{"formula": "amorphous SiO2 with 4.1 OH per nm²", "case": "band of the Si-O stretch of OH bonded to Si (mixed with the motion of the slab's own bonds; one mode per cell) at the reacting site before the step O-H* + O-Hf(OMe)3* → (O)2Hf(OMe)2* + MeOH (earlier: Hf(OMe)4 monomer binds at O-H and loses OMe as MeOH), 1.5 nm² cell", "xc": "GGA-PBEsol", "remark": "not checked against measurements; one small patch, and a learned potential made the glass; rough, from few k-points", "in-plane infrared intensity Ix + Iy per cell [km/mol]": 770}
{"formula": "a shorted capacitor of polar (Pca21) Hf0.5Zr0.5O2 (001) between RuAl(110) electrodes", "case": "8 cation planes thick, ordered alloy, CsCl-type RuAl strained to fit the film, abrupt single-domain model, polarization counted from cubic fluorite, with 1/2 O removed for each outermost cation at its top interface, polarized toward the top interface", "xc": "HSE06 band edges on the r2SCAN+rVV10 line-up", "remark": "this method missed its lab check", "Φn (P pointing away from the interface) [eV]": 2.09, "Schottky barrier for electrons ΦBn (P toward the contact) [eV]": 2.06, "hole SBH at the interface on the tail side of the polarization vector [eV]": 3.69, "φBp at the interface where P points from the film into the electrode [eV]": 3.72}
{"formula": "slab model of the tetragonal HfO2 (100) surface (P42/nmc, free-standing, 5 cation layers)", "case": "indexed with a = 3.6 Å, b = 3.6 Å, c = 5.2 Å, no adsorbates", "xc": "HSE06 on r2SCAN+rVV10 geometries", "remark": "not checked against measurements; it may have no barrier to the lower form; only metastable", "surface energy (mean of both faces) [J/m^2]": 1.6, "energy with respect to the bulk monoclinic (P21/c) phase [meV per cation]": 890.5, "absolute difference in E_vac between the top and bottom surfaces [eV]": 0.00}
{"formula": "Ge-Ge bond scission of the Ge model cluster GeH(GeH3)2-GeH3 by HF in the presence of H3O⁺ in water", "case": "3 more H2O in the explicit shell, preassociated etchant at 1 mol/L, dissociative (bond breaks first)", "xc": "r2SCAN-D4/SMD//B3LYP-D4", "remark": "this method missed its lab check; a structure keeps a stray imaginary mode", "Gibbs free energy of association of the separated reactants into the reactant complex at 25 °C [kJ mol⁻¹]": 29.3}
{"formula": "hexagonal titanium diboride (TiB2)", "sg": "No. 191", "case": "vacancy-mediated migration of Y, replacing titanium, with a titanium-site vacancy as its partner", "xc": "r²SCAN", "remark": "not checked against measurements; activation energies built on it missed their lab check", "migration energy in the (001) plane [eV]": 5.82, "upper bound on the migration barrier for three-dimensional diffusion [eV]": 10.87, "highest saddle-point energy for solute jumps, relative to the most stable solute–vacancy pair [eV]": 4.56}
{"formula": "zircon-type hafnium(IV) silicate", "case": "P substituting for Si adjacent to P substituting for Si, charge +1, spin 1/2, about C1 symmetry, nucleus: O with 1 P at 1.68 Å and 2 Hf at 2.11 to 2.19 Å, 1.68 Å from the atom with the most spin", "xc": "HSE", "remark": "this charge is never the stable one", "¹⁷O HFC principal value Aii (lowest in magnitude) [MHz]": -124, "intermediate-magnitude principal value of the ¹⁷O hyperfine tensor [MHz]": -126, "principal component of A(¹⁷O) with the largest absolute value [MHz]": -207, "core-polarisation term of the isotropic ¹⁷O HFCC [MHz]": 20.5}
{"formula": "bare hexagonal La2O3(0001) surface", "case": "surface O atom (bonded to 4 La; 0.8 Å below the adsorbate-free surface's top heavy atom; one of 2 alike) beside reacted NF3 (split into NO (with O from the slab, on La and O) and 3 × F (on La)), adsorption density 0.83 nm⁻²", "xc": "PBEsol ΔSCF on r2SCAN+rVV10 geometries", "remark": "its lab check passed, but had no case like this; other products may be lower; a little less sure, as it converged slowly", "BE(O 1s) relative to E_vac of the surface prior to adsorption (single-line experimental calibration) [eV]": 533.40}
{"formula": "bare tetragonal SrTiO3(001), TiO2-ended", "case": "ordered monolayer of the carboxylic acid C19H38O2 (R-COOH → RCOO* + H*, R = octadecyl, H* on a surface anion), areal density 4.95 nm⁻², 3-molecule supercell", "xc": "rev-vdW-DF2", "remark": "this kind of calculation missed its lab check; such changes were mostly too negative", "work function change upon coating (vacuum level shift, no band bending) [eV]": -0.79}
{"formula": "Ta-doped β-Ga2O3 (C2/m, 8.33% of Ga sites substituted, 3.2×10²¹ cm⁻³)", "case": "uncharged dopants in a regular array, each next to 6 oxygen atoms, r2SCAN lattice as before doping, mirror-only site symmetry, SOC ignored", "xc": "TASK on r2SCAN geometries", "remark": "not checked against measurements; dopant states pin the Fermi level, so the carrier count is an estimate", "mean energy of the second-lowest majority-spin tantalum d level in the conduction band above the valence band maximum [eV]": 5.57, "second-lowest majority-spin Ta d conduction-band level bottom above the VBM [eV]": 5.18, "top of the second-lowest majority-spin Ta d-derived conduction-band level, measured from the valence band maximum [eV]": 6.06, "filling fraction of the second-lowest Ta d level in the conduction band for the majority spin [%]": 38, "share on Ta of the second-lowest majority-spin Ta d level in the conduction band [%]": 73}
{"formula": "amorphous GaZnO_x (Ga/Zn = 1/2)", "case": "O atom (neighbours Zn at 1.89 Å (which has 4 O), Zn at 1.92 Å (4 O), Zn at 1.94 Å (3 O), Zn at 2.14 Å (4 O); 3.03 Å from the defect) at interstitial H (charge -1; as H on metal; nearest metals Zn at 1.6 Å, Zn at 2.0 Å, Zn at 2.7 Å, Zn at 2.9 Å and Zn at 3.0 Å)", "xc": "r²SCAN", "remark": "not checked against measurements; a learned potential made the glass; usually not the lowest form at this charge; includes a lasting rearrangement of the glass; without the cell's charged background, about 0.2 eV higher per unit of positive charge; with the core hole its sign may differ", "initial-state oxygen 1s core-electron binding energy minus its mean value in the film without defects [eV]": -0.17, "O 1s BE shift (initial state only, same atom, defective minus pristine) [eV]": 0.70}
{"formula": "amorphous InZnO_x (In/Zn = 2/1)", "case": "In atom (neighbours O at 2.01, 2.07, 2.12, 2.17 and 2.40 Å; nearest metal In at 2.93 Å; 2.29 Å from the defect) at an O vacancy (charge +2; the missing O was bonded to 3 In; nearest metals In at 2.3 Å, In at 2.3 Å, In at 2.4 Å, Zn at 3.1 Å and In at 3.6 Å)", "xc": "r²SCAN", "remark": "not checked against measurements; a learned potential made the glass; without the cell's charged background, about 0.2 eV higher per unit of positive charge; with the core hole its sign may differ", "initial-state indium 1s core-electron binding energy minus its mean value in the film without defects [eV]": 0.21, "In 1s BE shift (initial state only, same atom, defective minus pristine) [eV]": 0.73}
{"formula": "reaction of Mo(NH2)2Cl3 with NH3 to form Mo(NH2)3Cl2 and HCl in the gas phase", "xc": "ωB97M-V//ωB97X-D3(BJ)", "remark": "this method missed its lab check on transition metals' reaction enthalpies", "298 K reaction enthalpy [kJ mol⁻¹]": 22.2, "ΔG_rxn (100 °C, 1 bar) [kJ mol⁻¹]": 25.0, "ΔG_rxn (200 °C, 1 bar) [kJ mol⁻¹]": 25.4, "ΔG_rxn (300 °C, 1 bar) [kJ mol⁻¹]": 25.6, "ΔG_rxn (400 °C, 1 bar) [kJ mol⁻¹]": 25.6}
{"formula": "gas-phase protolysis Pt(CH2CHCH2)2 + CH3C(O)OH → Pt(CH2CHCH2)(CH3C(O)O) + CH3CHCH2", "xc": "transition-state theory with Eckart tunneling on PW6B95-D3(BJ)//ωB97X-D3(BJ)", "remark": "the same calculation in ωB97M-V missed its lab check on rates; part of the path wasn't followed, so the barrier may be higher", "log10 rate constant (cm3 molecule-1 s-1, 100 °C, high-P limit)": -22.7, "log10 rate constant (cm3 molecule-1 s-1, 200 °C, high-P limit)": -21.1, "log10 rate constant (cm3 molecule-1 s-1, 300 °C, high-P limit)": -20.0, "log10 rate constant (cm3 molecule-1 s-1, 400 °C, high-P limit)": -19.3}
{"formula": "amorphous In-Ga-Zn-O (In:Ga:Zn = 10:1:1)", "case": "O atom (bonded to 3 In; 3.74 Å from the defect) at interstitial H (charge +1; as a hydroxyl; nearest metals Zn at 2.5 Å, In at 2.8 Å, In at 2.9 Å, In at 2.9 Å and In at 3.0 Å)", "xc": "LAK on r2SCAN geometries", "remark": "such values missed their lab check; a learned potential made the glass", "oxygen-17 quadrupolar coupling C_Q [MHz]": 5.33}
{"formula": "Pt(111) surface reaction Cp + O → cyclo[CCHCHCHCH] + OH (all species adsorbed)", "xc": "RPBE//rev-vdW-DF2", "remark": "not checked against measurements", "reaction energy with each species adsorbed separately [eV]": 0.78}
{"formula": "the reaction SiH2Cl2* → SiH2Cl* + Cl* on Si-terminated NbSi2(10-12) precovered with 6.5 Br per nm²", "case": "1.53 nm² cell", "xc": "RPBE//rev-vdW-DF2", "remark": "not checked against measurements; the surface itself rearranges; an adsorbed state may be short-lived", "reaction energy with each species adsorbed separately [eV]": 1.29}
{"formula": "tetragonal Ti2CN", "sg": "No. 141", "case": "vacancy-mediated migration of Fe, alloy with ordered site occupancy, diffusing atom at a Ti lattice site, forming a pair with a missing Ti atom", "xc": "RPBE on r2SCAN geometries", "local magnetic moment on Fe in the transition state [μ_B]": 1.64}
{"formula": "a shorted capacitor of polar (Pca21) ZrO2 (111) between Ru(0001) electrodes", "case": "6 cation planes thick, hcp Ru strained to fit the film, abrupt single-domain model, polarization counted from cubic fluorite, with 1/2 O removed and 1/2 N added for each outermost cation at its top interface, at the top electrode", "xc": "PBEsol with a finer k-mesh on r2SCAN+rVV10 geometries", "remark": "the same calculation in r2SCAN+rVV10 missed its lab check; includes any change in the interface's bonding", "n-type SBH difference between polarization states (away from minus toward the electrode) [eV]": 0.08}
{"formula": "beta-trisilicon tetranitride", "sg": "No. 176", "case": "Tc substituting for Si, charge -2, spin 1/2, about C1 symmetry, nucleus: Tc with 5 N at 1.96 to 2.45 Å, part of the defect and with the most spin", "xc": "DD-PBE0 on HSE06 geometries", "remark": "transition-metal guests' couplings missed their lab check; the orbital term is left out, and may be large", "a_iso for technetium-99 [MHz]": -249, "technetium-99 anisotropic hyperfine coupling b (A∥ = a + 2b) [MHz]": -114}
{"formula": "tetragonal niobium monophosphide (NbP)", "sg": "No. 109", "case": "freestanding 0.66 nm thick membrane with (112) surface orientation, made, 6 atomic planes, asymmetric terminations, Nb-terminated upper surface with an ordered array of 3.4 N adatoms per nm², 300 K, current parallel to [1-10]", "xc": "RPBE on rescaled r2SCAN geometries", "remark": "not checked against measurements; functionals differ widely on its moments; very sensitive to the Fermi level", "G_ball/W [G₀/nm]": 2.10, "ballistic conductance per unit area [×10¹⁵ S/m²]": 0.246, "ballistic conductance per unit area normalised by its bulk value": 3.59, "bulk-normalized conductivity (CRTA, same τ as bulk)": 1.28, "ballistic conductance normalized to the clean-film value in the same crystallographic direction": 0.602}
{"formula": "Pca2₁ Hf0.5Zr0.5O2 with 6.25% Mg on cation sites, compensated by vacancies on 3.12% of O sites", "case": "uniform switching with polar-spacer interchange, (001) film, ε_biax = +2%, one quasirandom Hf15Zr15Mg2O62 cell", "xc": "r2SCAN+rVV10", "mean anion travel with respect to the cation sublattice [Å]": 0.468, "path-averaged Z* per anion [e]": -1.90}
{"formula": "cubic zirconium(III) nitride (ZrN)", "sg": "No. 225", "case": "vacancy-mediated migration of Y, replacing zirconium, with a zirconium-site vacancy as its partner", "xc": "r²SCAN", "remark": "not checked against measurements", "binding energy of the solute–vacancy pair (positive values mean binding) [eV]": 0.03}
{"formula": "originally bare (010) face of alpha-MoO3 after uptake of 7.0 HCl molecules per square nanometer", "case": "1.29 nm² supercell", "xc": "r2SCAN+rVV10", "remark": "a rebuilt layer, which a real surface needn't reach; the slab may be too thin", "number of severed backbonds in the slab cell": 8}
{"formula": "bixbyite diindium trioxide", "case": "Ga substituting for In adjacent to Ga substituting for In, ground-state structure at each charge state q", "xc": "r²SCAN", "remark": "the supercell may bias an open shell's anisotropy; not checked against measurements", "lower bound over defect orientations of the formation energy change per unit tensile biaxial strain in the (001) plane, charge +1, Fermi level at VBM [meV/%]": 125, "upper bound over defect orientations of the formation energy change per unit tensile biaxial strain in the (001) plane, charge +1, Fermi level at VBM [meV/%]": 197, "dE_f/dε for uniaxial stress ∥ [110] (ε > 0 in tension, q = +1, EF = E_VBM, min. over orientations) [meV/%]": 38, "max ∂E_form/∂ε for [110] uniaxial stress, tension positive, maximum taken over orientations, charge state q = +1, εF = VBM [meV/%]": 78}
{"formula": "GB diffusion of W in fcc Ir, Σ9 (221)[1-10] symmetric tilt boundary", "xc": "RPBE", "remark": "the same calculation in r2SCAN missed its lab check", "energy barrier for migration along [1-10] of the pair formed by W on an Ir site and an Ir vacancy [eV]": 1.99, "energy barrier for migration along [11-4] of the pair formed by W on an Ir site and an Ir vacancy [eV]": 2.07, "migration energy of the W interstitial or interstitialcy along [1-10] [eV]": 1.54, "migration energy of the W interstitial or interstitialcy along [11-4] [eV]": 2.00}
{"formula": "clean Si(001)-2×1", "case": "band of the bend of SiH bonded to C and two Si (mixed with the C-Si stretch of SiH2 bonded to C and Si; skeletal bend at C bonded to four Si; the highest in wavenumber of 3 such; one mode per cell) at the reacting site after the step Si2H6(g) → Si2H5* + H* (at the two atoms of one dimer (bare Si and bare C)), 2.4 nm² cell", "xc": "GGA-PBEsol", "remark": "not checked against measurements; the product may have lower forms; rough, from few k-points", "in-plane infrared intensity Ix + Iy per cell [km/mol]": 10}
{"formula": "bare bixbyite Y2O3(111)", "case": "recoil ejection of O from the surface, outermost O atom with 3 O-Y bonds to the surface, 10.19 eV recoil along the outward surface normal, 1.94 nm² cell, 0 K, single trajectory", "xc": "r2SCAN molecular dynamics", "highest force resisting the escape of O from the surface [eV/Å]": 4.95, "vertical rise Δz of O at maximum force [Å]": 1.07, "θ_exit (from the surface normal, as the O comes clear) [°]": 13, "lateral KE of the ejected O as it comes clear [eV]": 0.07, "kinetic energy of the substrate when O clears the surface [eV]": 0.38, "maximum slab-atom displacement d_max as the O clears the surface [Å]": 0.21}
{"formula": "cubic diamond (carbon)", "case": "Zn at a substitutional site, spin state with total moment 2 μB for defect charge 0 and 1 μB for defect charge -1", "xc": "HSE", "remark": "the spin is unsure; such values missed their lab check", "E_rel (q = 0, from the q = -1 geometry) [eV]": 0.16, "Huang–Rhys factor on the q = 0 potential energy surface, starting from the q = -1 structure": 2.5, "effective phonon energy ħΩ in charge state 0, along the 0/-1 configuration coordinate [meV]": 64, "E_rel (q = -1, from the q = 0 geometry) [eV]": 0.15, "Huang–Rhys factor on the q = -1 potential energy surface, starting from the q = 0 structure": 2.3, "effective phonon energy ħΩ in charge state -1, along the 0/-1 configuration coordinate [meV]": 66}
{"formula": "tellurobismuthite (dibismuth tritelluride)", "case": "interstitial Co atom", "xc": "HSE", "remark": "a lower state may be missing; spin-orbit coupling matters here, and is left out; less sure for a partly filled d or f shell; this method missed its lab check", "(2+/+) level relative to the valence band maximum [eV]": 0.44, "(2+/+) level's depth below the conduction band minimum [eV]": 0.42}
{"formula": "the second transition state in the aqueous cleavage of the Mo-O bond of MoO2(OH)-OMoO2OH (a cluster model of MoO3) by F⁻", "case": "3 further explicit waters, etchant at 1 mol/L, a path on which the metal first binds the new group; at this point: Mo-O breaks and H transfer", "xc": "B3LYP-D4/C-PCM", "Mo-O bond distance (bond to the leaving group) [Å]": 2.878, "abs(ν_imag) [cm-1]": 620}
{"formula": "bond-breaking step (CH3)3CNH2* → CH3C(CH2)(CH3)NH2* + hydrogen adatom on ruthenium (0001) with a preadsorbed PF3 density of 2.9 nm⁻²", "case": "supercell area of 1.02 nm²", "xc": "optB88-vdW//rev-vdW-DF2", "remark": "the same calculation in rev-vdW-DF2 missed its lab check on clean surfaces' barriers; any barrier to entering the layer is left out", "transition-state energy relative to the gas-phase reactant [eV]": -0.96}
{"formula": "ordered Hf0.5Zr0.5O2", "sg": "No. 2", "case": "Mn substituting for Zr, alloy with an ordered atomic arrangement", "xc": "r2SCAN with HSE06 band edges", "remark": "a further charge may be stable; this method missed its lab check", "highest stable charge state [e]": 1, "lowest thermodynamically stable charge state [e]": -2}